Computed values

Compound, Space group, Theory, Bulk modulus [GPa], experiment
tetragonal LaPd4Te2, "P42/mnm, #136", r²SCAN, 113, -
orthorhombic CsLiUSe3, "Cmcm, #63", r²SCAN+rVV10, 29, -
Ni18Co5O24, P-3m1, r²SCAN+U, 203, -
LaRu2SiC, Cmcm, r²SCAN, 176, -
LiAs3O8, P21/c, r²SCAN+rVV10, 187, -
orthorhombic Cu6PdO8, "Immm, #71", r²SCAN, 132, -
FeGe16Si6O44(PO4), C2, r²SCAN, 41, -
rhombohedral SnSbTe3, "R3m, #160", r²SCAN, 24, -
orthorhombic VSiO4, "Cmcm, #63", r²SCAN+U, 124, -
rock-salt TaC, Fm-3m, LDA, 361, "bulk modulus 330 GPa (298 K, isothermal)"
orthorhombic NiPt2P6, "Pbca, #61", r²SCAN, 175, -
orthorhombic HfSnO4, "P21212, #18", r²SCAN, 190, -
cubic Ca3Ni3Bi4, "I-43d, #220", r²SCAN+rVV10, 61, -
orthorhombic SrTi3Sb4, "Fmmm, #69", r²SCAN, 60, -
hexagonal Mn2CoBe3, "P63/mmc, #194", r²SCAN, 124, -
rhombohedral Sr3Pt2Sb2I, "R-3m, #166", r²SCAN+rVV10, 51, -
tetragonal Y2V2Si3O12, "I41/acd, #142", r²SCAN+U, 164, -
monoclinic Hf15TaGe16, "Cm, #8", r²SCAN, 139, -
triclinic C4H4I2, "P-1, #2", r²SCAN+rVV10, 10, -
NaTaW2N4, P63/mmc, r²SCAN, 249, -
half-Heusler ScPtSb, F-43m, r²SCAN+rVV10, 128, -
tetragonal MgCrPt4, "P4/mmm, #123", r²SCAN, 196, -
orthorhombic NaHfO(AsO4), "Pna21, #33", r²SCAN, 38, -
monoclinic CsTlZnB2O5, "P21/c, #14", r²SCAN, 26, -
rhombohedral NaSnN, "R3m, #160", r²SCAN+rVV10, 61, -
CaNd2Ga2O7, Cc, r²SCAN, 152, -
tetragonal MoOsAlSi2, "I4mm, #107", r²SCAN, 221, -
rhombohedral RbLa2ThSb2Te2, "R-3m, #166", r²SCAN+rVV10, 43, -
hexagonal Zr6AlSn, "P-6m2, #187", r²SCAN, 104, -
tetragonal TiMoC, "P4/nmm, #129", r²SCAN, 243, -
trigonal CaMg2Se3, "P-3m1, #164", r²SCAN+rVV10, 63, -
tetragonal Lu3Y4Pd4, "P4/mbm, #127", r²SCAN, 73, -